Calculated properties

crystal & system & theory & remark & result \\
\hline
CH$_{3}$CH(CH$_{2}$)CH$_{3}$(ads) on IrAl(110), mixed Al–Ir termination & simulation cell of 1.02 nm² in the surface plane & rev-vdW-DF2 & not checked against measurements; the surface itself rearranges; a forced packing, past saturation & integral formation energy per adsorbate at 6.8 nm⁻², CH$_{4}$(g)/H$_{2}$(g) references 3.54 eV \\
low-density a-InGaZnO$_{4}$ model with ρ = 4.75 g·cm⁻³ & O atom (bonded to 2 In, 1 Ga and 1 Zn; 2.57 Å from the defect) at interstitial H (charge -1; as H on metal; nearest metals Zn at 1.7 Å, In at 1.8 Å, Zn at 2.9 Å, In at 3.2 Å and Ga at 3.3 Å) & LAK on r2SCAN geometries & such values missed their lab check; a learned potential made the glass; usually not the lowest form at this charge; the sign means little, as η is near 1 & electric quadrupole coupling constant C_Q of the O-17 nucleus 3.57 MHz \\
bare Mo(110) slab & reaction SiMe3(OMe) → C4H11OSi* + H* (by C-H scission; SiMe3(OMe) = methoxytrimethylsilane), lateral cell area: 1.12 nm² & r2SCAN+rVV10 & - & q$_{B}$(reacting Mo, TS) from Bader charge analysis 0.18 e; q$_{B}$(reacting C, TS) from Bader charge analysis 0.24 e; q$_{B}$(reacting H, TS) from Bader charge analysis -0.14 e \\
bare, unpassivated (100) TiN & surface Ti atom (bonded to 5 N, and to S of the adsorbate; 0.1 Å below the adsorbate-free surface's top heavy atom) beside intact adsorbed thiophene, at a coverage of 0.86/nm² & r2SCAN ΔSCF on r2SCAN+rVV10 geometries & its lab check passed, but had no case like this & Ti 2p3/2 chemical shift referenced to the substrate's own Ti 2p3/2 line 0.13 eV; ΔBE_initial(Ti 2p3/2) vs. substrate peak 0.17 eV; Ti 2p3/2 XPS shift due to final-state effects, measured from the substrate's own peak -0.04 eV \\